Calculated properties

[DFT (LDA)] orthorhombic germanium monosulfide (space group Pnma, No. 62), uniaxially strained by +2% along [001], zero transverse strain: mean electron mass = 0.20 m_e
[DFT (PBEsol)] Na3AgH4O4 (space group Cm), -1.5% uniaxial strain along [010]: mean electron mass = 0.41 m_e